wurtzite AlN, substitutional O impurity at the N site paired with a substitutional Li impurity at the Al site (ON–LiAl), charge +1, spin 1, about Cs symmetry, nucleus: Al with 4 N at 1.87 to 1.89 Å, 1.89 Å from the atom with the most spin, mean of 2 alike, the lower in isotropic coupling's size of 2 such
functional: r2SCAN on HSE06 geometries
remark: the isotropic part lacks core polarization
isotropic hyperfine parameter a for ²⁷Al: -12.5 MHz
²⁷Al anisotropic hyperfine constant b (A∥ = a + 2b): 0.55 MHz